At the dielectric-dependent r2SCAN hybrid on r2SCAN geometries level, the 90° partial dislocation of Shockley type in aluminium arsenide [F4̄3m] (Burgers vector 1/6⟨112⟩, line along ⟨110⟩, glide plane (111), core structure: glide set, with the double-period reconstruction, dipole array with cores 20 Å apart) (remark: the same calculation in HSE06 missed its lab check) shows a highest occupied level relative to the bulk VBM, over both cores (bulk band gap 2.35 eV) of 0.82 eV and an E_LUMO − E_VBM(bulk), lowest over both cores (bulk Eg = 2.35 eV) of 1.85 eV.